Compound & Space group & Method & Remark & Result \\
\hline
Ga4N2AsSb & P3m1 & MACE-MPA-0 (machine-learned potential) & - & ΔE_f -0.09 eV/atom \\
Pb₅SnTe₆ & C2/m & hybrid DFT (HSE06) & without LO-TO splitting & highest Γ-point phonon frequency 107 cm⁻¹ \\